DFT results

- monoclinic Ta4W2CN5 (space group Pm): PBE formation energy -0.77 eV per atom
- gallium(III) nitride (GaN), (10-10) slab, thickness t ≈ 14 Å: PBEsol ionization potential 5.75 eV
- A15 Nb3Ga, Ga-site Al (AlGa), Al doping level: 12.5%: r2SCAN D(E) averaged from about 0.4 eV below to about 0.4 eV above EF 1.185 states/eV per atom
- GaAlAsSb (space group P3m1), Sn substituting for Al, 1 in 9: LDA (remark: doubtful: it includes the strain energy of another functional's geometry) substitution energy E_sub 0.99 eV
- monoclinic Zn3STe2(010) (space group Cm), 6.3-Å-thick slab: HSE06@PBE EA 3.41 eV
- PtNiCuAl3 (space group P4mm): MS2 D(E) averaged from about 0.4 eV below to about 0.4 eV above EF 0.300 states/eV per atom
- monoclinic Fe6CoPtPd2Ni2 (space group Cm): PBEsol crystal density 10.54 g/cm3, mean NN distance 2.512 Å, lattice parameter a 7.336 Å, b lattice parameter 7.253 Å, c 5.744 Å, β (conventional cell) 108.6 °
- HgS (space group P63mc), Bi substituting for S (site 1 of 2), under +0.75% of biaxial strain in the (0001) plane, 1 in 16: PBEsol (remark: doubtful: the moment doesn't fit the electron count, so bands are partly filled on this k-mesh) total magnetization of the cell 0.669 Bohr magnetons, maximum site-projected spin moment 0.155 Bohr magnetons
- monoclinic Hf2S3Se (space group Cm): rVV10 direction-averaged hole mass mh (harmonic mean) 0.418 mₑ, Voigt–Reuss–Hill shear modulus 24.59 GPa, polycrystalline Young's modulus (Hill) 60.90 GPa, isotropic Poisson ratio (VRH) 0.238
- orthorhombic HfZrTi2O8 (space group Cmm2), O-site P (PO) (site 2 of 4), P doping level: 6.25%: PBEsol total magnetization of the cell 1 Bohr magnetons, maximum site-projected spin moment 0.318 Bohr magnetons
- tetragonal NiFe(100) (space group P4/nmm), 6.2-Å-thick slab: PBE mean NN distance 2.413 Å, film thickness (nucleus to nucleus) 4.810 Å, shortest interatomic distance d_min 2.392 Å
- rhombohedral GaAlP2 (space group R3m): r2SCAN lattice parameter a 3.862 Å, c 37.81 Å